DFT results

gaseous Pt(CO)3(SMe2)⁺, doublet, cation of: tricarbonyl(dimethyl sulfide)platinum by ωB97X-D3(BJ) => length of the shortest bond between central Pt and ligand C 1.982 Å, largest Pt–C separation between centre and ligand 2.005 Å, distance between Pt and S 2.418 Å, smallest C–Pt–C valence angle 96 degrees, largest C–Pt–C bond angle 153 degrees, smallest C–Pt–S bond angle 89 degrees
gaseous Pt(MeCp)HMe2⁻, doublet, rearranged, anion of: hydridodimethyl(methylcyclopentadienyl)platinum by ωB97X-D3(BJ) => shortest Pt–C distance 2.082 Å, shortest Pt–H distance 1.615 Å
gaseous Pt(CO)3(PMe3)⁻, doublet, in loosely held pieces, anion of: tricarbonyl(trimethylphosphine)platinum by ωB97X-D3(BJ) => shortest Pt–C distance 1.907 Å, distance between Pt and P 4.695 Å